Computed values

Compound, Method, Remark, Result
"Cl-transfer step from adsorbed CH3Cl to the Mo(110) surface, CH3Cl* → CH3* + Cl*", harmonic transition-state theory on optB88-vdW//rev-vdW-DF2, the same calculation in rev-vdW-DF2 missed its lab check on barriers, "log10(kf/s⁻¹) at 200 °C 11.4; log10(kf/s⁻¹) at 300 °C 11.8; log10(kf/s⁻¹) at 400 °C 12.1; log10 kb (s⁻¹ per site, unit coverages) at 300 °C -9.2; reactive sticking coefficient at 300 °C (log10) 0.0"
"H-transfer step from adsorbed CHNH to the Ru(10-15) surface, CHNH* → CNH* + H*", harmonic transition-state theory on RPBE//rev-vdW-DF2, -, "log10(kf/s⁻¹) at 200 °C 12.7; log10(kf/s⁻¹) at 300 °C 12.8; log10(kf/s⁻¹) at 400 °C 12.9; log10 kb (s⁻¹ per site, unit coverages) at 300 °C 6.3"